thermal RhSi ALD (first pulse: RhCl3, second pulse: SiH3CH3, substrate: Si-terminated RhSi(011), prototype: MnP, axes: b < a < c), doses: 10 Pa for 2 s then 100 Pa for 10 s, with 5 s purges
functional: a mean-field microkinetic model on rev-vdW-DF2 (worse than guessing on published processes)
remark: this model missed its lab check; growth from the precursor alone may be false; saturation is unsure, as dense layers rebuild the surface; self-limited growth, off the film's composition, with solid C favoured; not yet steady; growth may be false, as a reactant would probably just condense
net Rh growth per cycle (100 °C): 0.35 atoms/nm²
net Si growth per cycle (100 °C): 0.00 atoms/nm²

HF-induced Si–Si bond scission in the silicon model cluster Si(SiH3)F2–SiH3 in the aqueous phase, 1 further explicit water, etchant at 1 mol/L, direct path with no adduct
functional: ωB97M-V/C-PCM//B3LYP-D4
remark: this method missed its lab check
Gibbs energy of the reactant complex relative to the separated reactants (25 °C): 25.2 kJ/mol
Gibbs energy of the transition state relative to the separated reactants (Si-F forms, Si-Si breaks and 2 H transfers, 25 °C): 137.0 kJ/mol
Gibbs energy of the product complex relative to the separated reactants (25 °C): -106.9 kJ/mol

β-Si3N4 (P63/m), Hf on Si's site, net spin 1 μB at charge -1 and 0 μB at charge -2
functional: hybrid DFT (HSE06)
remark: such values missed their lab check
emission width at 0 K (hole capture at charge -2): 0.75 eV

elementary step MoO(NH2)Cl4* → MoO(HCl)(NH)Cl3* on β-Mo2N(001) with Mo/N termination
functional: harmonic transition-state theory on r2SCAN+rVV10//rev-vdW-DF2
remark: the same calculation in rev-vdW-DF2 missed its lab check on barriers; may include the slab's own magnetism
log10 of the forward rate constant in s⁻¹ (200 °C): -6.6
log10 of the forward rate constant in s⁻¹ (300 °C): -3.1
log10 of the forward rate constant in s⁻¹ (400 °C): -0.5
log10 of the backward rate constant in s⁻¹ (300 °C): 5.6

CH3NH2 adsorbed on the Hf/N termination of HfN(100)
functional: rev-vdW-DF2
remark: the program warned about an electronic state
shortest bond from adsorbate N to surface Hf: 2.38 Å
C-H bond length within the adsorbate: 1.10 Å
C-N bond length within the adsorbate: 1.48 Å
N-H bond length within the adsorbate: 1.03 Å

gaseous Nb(NtBu)F3, name: (tert-butylimido)trifluoroniobium
functional: ωB97M-V without VV10//ωB97X-D3(BJ)
remark: not checked against measurements
mean static electronic polarizability: 14.4 Å³

EtSH adsorbed on a free monolayer of MoS2, associative (non-dissociative) adsorption at 0.72 nm⁻²
functional: rev-vdW-DF2//r2SCAN+rVV10
remark: not checked against measurements
adsorption energy (negative if bound): -0.33 eV

amorphous Ta2O5, reaction Ta-O + NH3 → Ta-NH2 + H-O of one molecule with one Ta-O bond, at one 2.07 Å bond picked as typical, with the attacked Ta bonded to 6 O, and the leaving O to 3 Ta at angles of 106° and 106° to the bond
functional: r2SCAN+rVV10
remark: a learned potential made the glass; other bonds change too; rough, as the saddle's unstable mode wasn't resolved; the attacked bond doesn't fully break; a higher saddle may lie on the way
zero-point correction to the transition-state energy (relative to the free gas and the empty glass): 0.05 eV

Si0.5Ge0.5(100)-(2×1), with one F on each dimer atom, etch step (*Si)2(*SiF)GeF → the surface without it + GeF2(g) (GeF2 leaving, with its neighbour's F), at a site where one Ge atom starts bonded to F at 1.74, Si at 2.40, Si at 2.41, Si at 2.46 Å, 1.22 nm² cell
functional: r2SCAN+rVV10
remark: for the first to leave a perfect terrace; one random arrangement of the alloy; other bonds change too
zero-point correction to the reaction energy (to the separated products): -0.11 eV

amorphous InGaZnO4, Zn atom (bonded to 4 O at 1.93 to 2.13 Å), defect-free, quenched sample 4
functional: LAK on r2SCAN geometries
remark: such values missed their lab check; a learned potential made the glass
quadrupole coupling C_Q of ⁶⁷Zn: 23.8 MHz

amorphous In-Ga oxide (In:Ga = 1:2), Ga atom (with a share of the trapped electrons; neighbours O at 1.87, 1.90 and 1.97 Å; nearest metal In at 2.75 Å; 1.62 Å from the defect) at an O vacancy (charge 0; the missing O was bonded to 2 In and 1 Ga; nearest metals Ga at 1.6 Å, In at 1.9 Å, In at 2.4 Å, Ga at 3.0 Å and Ga at 3.4 Å)
functional: DFT (r2SCAN)
remark: such values missed their lab check; a learned potential made the glass
quadrupole coupling C_Q of ⁷¹Ga: 22.7 MHz
field-gradient asymmetry η: 0.62

Co substituting for Si at the coincidence interface of B20 CoSi(001) with Ti-terminated TiN(111), substituting on the most open Si site, one antisite atom per 1.15 nm², matched at 6:15 surface cells, rotated by 0°, TiN strained by 1.5% and -2.4%
functional: DFT (r2SCAN)
remark: not checked against measurements; an idealized interface, with no sites tried inside the TiN; the host has moments that may be an artifact; the interface was relaxed in a higher electronic state
segregation energy from a substitutional site in bulk CoSi (negative if bound): -0.86 eV

gas-phase dissociative electron attachment e⁻ + (SiH2O)3 → H5O3Si3 (SMILES O1[SiH]O[SiH2]O[SiH2]1) + H⁻, parent molecule: cyclotrisiloxane
functional: r2SCAN-D4//ωB97X-D3(BJ)
remark: not checked against measurements
thermochemical threshold energy at 0 K: 3.13 eV

the aqueous equilibrium [Si(OH)4] + C3H6O3 ⇌ [Si(C3H5O3)(OH)3] + H2O, ligand, in any protonation state: L-lactate
functional: ωB97M-V/SMD//B3LYP-D4 with 12 explicit outer waters
remark: not checked against measurements, and ωB97M-V/SMD's mean absolute error on binding constants is 1.8 log units
log10 of the equilibrium constant at 25 °C: -2.5
standard Gibbs energy of reaction at 25 °C: 14.1 kJ/mol

clean Ru(0001), C atom (bonded to 3 H and C) of intact adsorbed Si(nPr)Cl3, coverage 0.99 × 10¹⁴ cm⁻²
functional: r2SCAN ΔSCF on r2SCAN+rVV10 geometries
remark: its lab check passed, but had no case like this; at best metastable, as a reacted form is lower
core-level C 1s binding energy (from the Fermi level, calibrated to one measured line): 284.54 eV

TiN(100) (clean surface), (benzene)(1,3-cyclohexadiene)ruthenium adsorbed on a full inhibitor layer of butanethiol (bound by BuSH → C4H9S* + ½ H2; 5.6 per nm²), 1.78 nm² periodic slab model
functional: optB88-vdW//r2SCAN+rVV10
remark: not checked against measurements; its electronic state is in doubt; the reference layer relaxed to a lower form
molecular adsorption energy (negative if bound): -0.61 eV

amorphous HfO2 with 6.7 OH per nm², reaction [C4H9S]* + HfCp(NMe2)3 → NMe2* + [C4H9S]Hf(C5H5)(NMe2)2 (HfCp(NMe2)3 = (cyclopentadienyl)tris(dimethylamido)hafnium) at a full inhibitor layer of butanethiol (bound by BuSH + OH* → C4H9S* + H2O; 3.3 per nm²), 1.19 nm² cell, gas at 10 Pa
functional: transition-state theory on r2SCAN+rVV10
remark: not checked against measurements; from a constrained structure, not a true saddle; one patch of a glass that a learned potential made; with estimated vibrations
log10 of the net rate per site in s⁻¹, ignoring competing reactions (150 °C): -11.0
log10 of the net rate per site in s⁻¹, ignoring competing reactions (250 °C): -9.5
log10 of the net rate per site in s⁻¹, ignoring competing reactions (350 °C): -8.6

gas-phase dissociative ionization e⁻ + TaCl5(SMe2) → TaCl4(SMe2)⁺ + Cl + 2 e⁻
functional: r2SCAN-D4//ωB97X-D3(BJ)
remark: not checked against measurements
thermochemical threshold energy at 0 K: 10.22 eV

amorphous mixed oxide of indium, gallium and zinc in the atomic proportions 5:1:6, O atom (neighbours Zn at 1.87 Å (which has 4 O), In at 2.03 Å (5 O), In at 2.14 Å (6 O); 2.9 Å from the defect) at an O vacancy (charge +2; the missing O was bonded to 2 In and 1 Ga; nearest metals In at 2.2 Å, Ga at 2.5 Å, Zn at 3.2 Å, Zn at 3.3 Å and In at 3.3 Å)
functional: r2SCAN ΔSCF
remark: not checked against measurements; a learned potential made the glass; includes a lasting rearrangement of the glass; without the cell's charged background, about 0.2 eV higher per unit of positive charge
core-level O 1s binding-energy shift (relative to its element's mean in the defect-free film): -0.08 eV

ZrO2 (Pca21), Ru on Zr's site
functional: r2SCAN with HSE06 band edges
remark: a charge may not be stable; the carriers may be the host's own
highest stable charge: 4 e

an isolated pair of neutral Pd atoms, lowest electronic state found, relative to the separate atoms
functional: scalar-relativistic Hartree-Fock
remark: not checked against measurements
interaction energy (0.35 Å apart): 8381.9 eV
interaction energy (0.4 Å apart): 5743.0 eV
interaction energy (0.45 Å apart): 4103.5 eV
interaction energy (0.5 Å apart): 3034.4 eV
interaction energy (0.6 Å apart): 1733.3 eV
interaction energy (0.7 Å apart): 994.9 eV

zircon (ZrSiO4), V_O–V_Zr complex, lowest-energy structure taken separately for each charge
functional: hybrid DFT (HSE06)
remark: not checked against measurements
change in formation energy at a hydrostatic volume change of -1.5% (charge 0): 105 meV
change in formation energy at a hydrostatic volume change of +1.5% (charge 0): -162 meV
change in formation energy at -2% biaxial strain in the (001) plane (charge 0): -65 meV
change in formation energy at +2% biaxial strain in the (001) plane (charge 0): -236 meV
change in formation energy at -1% strain under uniaxial stress along [100] in the most favourable orientation (charge 0): -106 meV
change in formation energy at +1% strain under uniaxial stress along [100] in the most favourable orientation (charge 0): -153 meV

bare Si(100), with buckled dimers (p(2×2)), O atom (bonded to H and O, and to Si of the surface) of intact adsorbed H2O2, coverage 0.85 per nm²
functional: HSE06 ΔSCF on r2SCAN+rVV10 geometries
remark: at best metastable, as a reacted form is lower; less sure, as electrons probably drifted into a level that the hole pulls down
core-level O 1s binding energy (from the vacuum level of the adsorbate-free surface, calibrated to one measured line): 539.92 eV

amorphous In-Ga-Zn oxide (In:Ga:Zn = 5:1:3), Ga atom (bonded to 4 O; 2.44 Å from the defect) at interstitial H (charge +1; as a hydroxyl; nearest metals Ga at 2.4 Å, Zn at 2.5 Å, Zn at 2.6 Å, Zn at 3.1 Å and Ga at 3.2 Å)
functional: DFT (r2SCAN)
remark: not checked against measurements; a learned potential made the glass; includes a lasting rearrangement of the glass; without the cell's charged background, about 0.2 eV higher per unit of positive charge; with the core hole its sign may differ
initial-state Ga 1s binding-energy shift (relative to its element's mean in the defect-free film): -0.36 eV
initial-state Ga 1s binding-energy shift (relative to the same atom without the defect): 0.18 eV